Simulation summary

compound  space group  system  functional  remark  result
CoPt2Ni  R-3m  -  EAM (force field)  -  arithmetic mean of the Voigt and Reuss shear moduli 62.58 GPa; Young's modulus E in the Hill approximation 171.6 GPa; elastic stiffness coefficient c11 326.6 GPa; elastic stiffness coefficient c12 185.0 GPa; elastic stiffness coefficient c13 162.5 GPa; elastic stiffness coefficient c33 325.7 GPa
PbGe3  I-42d  -  vdW-DF3-opt1  -  D(E) averaged from about 0.4 eV below to about 0.4 eV above EF 0.124 states/eV per atom
Ta2Mo2Se5Te3  P1  neutral Mo monovacancy (VMo) (site 1 of 2), 24 atoms per supercell  r2SCAN+rVV10  -  D(E) averaged from about 0.4 eV below to about 0.4 eV above EF 0.514 states/eV per atom
Hf2Zr2VS10  P3m1  As dopant on a S site (As_S) (site 2 of 10), sublattice concentration 1/30  r2SCAN+D3(BJ)  -  substitutional energy 3.09 eV
CoMg3Zn5  P-62m  -  r2SCAN-L  -  D(E) averaged from about 0.4 eV below to about 0.4 eV above EF 0.507 states/eV per atom
Fe2AsPSe2  P21  -  GGA-PBEsol  -  hole effective mass (harmonic mean over directions) 1.244 mₑ; FePSe–FeAsSe mixing energy (P21/c endmembers as reference) 12.03 meV atom⁻¹
Ti2TaMo3  P4mm  (110) surface, 6.7 Å film  GGA-PBEsol  -  workfunction 4.65 eV
Sr2Pt4Si3  I-4m2  -  GGA-PBEsol  -  bulk modulus B 121 GPa
Au3Cu3Ga  P6_3/m  -  vdW-DF3-opt1  -  D(E) averaged from about 0.4 eV below to about 0.4 eV above EF 0.291 states/eV per atom
RuCo2CuAl4  I4/mmm  (100)-oriented surface, d_slab = 3.9 Å  HSE03  -  calculated bandgap energy 0.00 eV
Nb2Co  I4/mcm  -  HISS+SOC  -  D(E) averaged from about 0.2 eV below to about 0.2 eV above EF 0.601 states/eV per atom
AgCu  Cmmm  (001)-oriented surface, d_slab = 6.9 Å  EAM (force field)  -  surface formation energy 1.22 J m-2
delafossite CuInO2  R-3m  Be substituting for In, 1 in 7  SCAN+rVV10  -  net magnetic moment of the simulation cell (spin only) 1 Bohr magnetons; largest local magnetic moment (spin contribution) 0.197 Bohr magnetons
TiMnFeAl  F-43m  (110)-oriented surface, d_slab = 4.1 Å  GAM  doubtful: it includes the strain energy of another functional's geometry  surface formation energy 2.36 J m-2
La2AlSi  Pmc21  -  PET-OMAD-S (machine-learned potential)  without LO-TO splitting  highest Γ-point phonon frequency 322 cm^-1
HgMnF6  R-3  neutral Mn monovacancy (VMn), 32 atoms per supercell  r²SCAN  -  avg. 1NN radial relaxation around the defect (+ outward, − inward) 0.315 Å; max. displacement of host atoms 0.375 Å
La3Au8Al3  P-1  neutral Au-on-Al antisite (8-fold site), 28-atom cell  HISS  -  D(E) averaged from about 0.4 eV below to about 0.4 eV above EF 0.400 states/eV per atom
Hf5Si3  P6_3/mcm  Ru dopant on a Si site (RuSi), sublattice concentration 1/12  WC  -  D(E) averaged from about 0.4 eV below to about 0.4 eV above EF 0.573 states/eV per atom
Ca3Cu2O4Br2  I4/mmm  isolated sheet, 1-layer  MGGAC  -  workfunction 5.81 eV
Li2NbO3  C2/m  (010)-oriented surface, d_slab = 8.8 Å  r²SCAN  -  IP 4.27 eV
Nb3CN2  Immm  (001)-oriented surface, d_slab = 9.4 Å  PET-OMat-S (machine-learned potential)  -  surface formation energy 1.61 J m-2
HgMg2S2Se  Cm  -  HSE  -  effective mass of electrons 0.17 mₑ
TiTaGe  P31m  Nb dopant on a Ti site (NbTi), sublattice concentration 1/9  BEEF-vdW  -  D(E) averaged from about 0.4 eV below to about 0.4 eV above EF 0.839 states/eV per atom
RbSrSb  P4/nmm  Bi substituting for Sb, 1 in 8  DFT-LDA  -  calculated maximum bandgap in the neighbourhood of the Fermi energy 0.898 eV; calculated gap between the highest occupied and lowest unoccupied levels 0.898 eV
SrGe2O5  C2/c  Rb dopant on a Sr site (RbSr), sublattice concentration 1/4  DD-r2SCANH  doubtful  calculated maximum bandgap in the neighbourhood of the Fermi energy 3.663 eV
TaMnFeSn  F-43m  (110)-oriented surface, d_slab = 8.6 Å  GGA-PBEsol  -  largest local magnetic moment (spin contribution) 2.841 Bohr magnetons
Cd3Hg2Se2Te3  Cm  (010)-oriented surface, d_slab = 9.0 Å  GGA-PBEsol  -  IP 5.29 eV
SrMn2Ge2  Fmmm  -  AM05  doubtful: it relaxed to a cell whose proportions differ from the given one's by over 8%  magnetization M 0.84 Bohr magnetons per atom
LaTaO4  I4_1/a  -  N12-SX  -  calculated Eg^dir 6.595 eV
MnFe7  I4/mmm  (100)-oriented surface, d_slab = 9.9 Å  vdW-DF2  doubtful: it includes the strain energy of another functional's geometry  surface formation energy 2.18 J m-2
BaZn  Pm-3m  -  vdW-DF-cx  -  D(E) averaged from about 0.2 eV below to about 0.2 eV above EF 0.691 states/eV per atom; mean Fermi speed 6.605 10⁵ m/s
Mo7Ag  C2/m  neutral Mo monovacancy (VMo) (site 2 of 4), 32 atoms per supercell  r²SCAN  -  avg. 1NN radial relaxation around the defect (+ outward, − inward) -0.090 Å; max. displacement of host atoms 0.252 Å